## CuTaW3O12 [P-1, triclinic]
DFT-HSE06 results
volume: 13 Å³ per atom